Computed values

formula  space group  theory  remark  n type limit below conduction band [eV]
CaZnF₄  I4₁/a  r2SCAN with HSE06 band edges  only lower bounds  1.63
Sr₄RhTaO₈  Cmmm  r2SCAN with HSE06 band edges  -  1.37
Ag₁₀Si₄O₁₃  P1̄  r2SCAN with HSE06 band edges  -  0.18
RbMoO3(IO3)  Pna21  r2SCAN with HSE06 band edges  -  1.06
α-cristobalite GeO2  P41212  r2SCAN with HSE06 band edges  only lower bounds  -0.41
Ba₄Nb₂TeO₁₂  R3m  r2SCAN with HSE06 band edges  Its two limits cross in one growth, so at every Fermi level some native defect's formation energy is below zero, and by these energies the crystal would disorder or decompose in that growth  2.18
rhodium trifluoride  R3̄c  r2SCAN with HSE06 band edges  -  -0.73
yttrium carbonate  I2₁3  r2SCAN with HSE06 band edges  only lower bounds  2.09
Ge₂S₃  Pnma  r2SCAN+rVV10 with HSE06 band edges  -  -0.44
SrAgAsO₄  Cmcm  r2SCAN with HSE06 band edges  only lower bounds  1.37
Ag6W3O8(TeO3)4  C2/c  r2SCAN with HSE06 band edges  -  2.21
AgAlGe₂O₆  C2/c  r2SCAN with HSE06 band edges  only lower bounds  1.51
1T-hafnium disulfide  -  r2SCAN+rVV10 with HSE06 band edges  -  -0.91
beta-thorium tetrachloride  -  r2SCAN+rVV10 with HSE06 band edges  only lower bounds  0.31
LiMg4Os2H13  P63/mmc  r2SCAN with HSE06 band edges  only lower bounds  1.25
C₆H₇BrO₃  P2₁2₁2₁  r2SCAN+rVV10 with HSE06 band edges  -  2.97
AgMgVO₄  Pnma  r2SCAN with HSE06 band edges  -  2.00
KTP-type KSnO(PO₄)  -  r2SCAN with HSE06 band edges  only lower bounds  0.43
orthorhombic Ag₈GeS₆  -  r2SCAN with HSE06 band edges  -  0.25
Ag3BiO3  I41  r2SCAN with HSE06 band edges  -  1.41
sarabauite (CaSb₁₀O₁₀S₆)  -  r2SCAN with HSE06 band edges  The perfect crystal gains by a distortion that a defect or a carrier set off in another calculation, so it is probably unstable at 0 K, and these numbers are for the undistorted form  0.76
Ba2ZnGe2O7  P-421m  r2SCAN with HSE06 band edges  only lower bounds  0.22
Na₃DyCl₆  P2₁/c  r2SCAN+rVV10 with HSE06 band edges  only lower bounds  1.30
Na3Sn2ClF6  R-3c  r2SCAN with HSE06 band edges  -  1.12
ordered In₀.₅Al₀.₅Sb  I4̄2d  r2SCAN+rVV10 with HSE06 band edges  -  -0.13
Rb₂Hg₃S₄  Ibam  r2SCAN+rVV10 with HSE06 band edges  -  0.58
Sr2TiO3F2  P4/nmm  r2SCAN with HSE06 band edges  only lower bounds  -0.03
SrSn(PO₄)₂  C2/c  r2SCAN with HSE06 band edges  only lower bounds  0.96
Ca₄TiN₄  P1̄  r2SCAN with HSE06 band edges  -  -0.80
Cd₃O₂S  Cc  r2SCAN with HSE06 band edges  -  -2.17
Pr2MoB2O9  P-1  r2SCAN with HSE06 band edges  only lower bounds  0.49
foordite (tin niobate)  -  r2SCAN with HSE06 band edges  -  0.35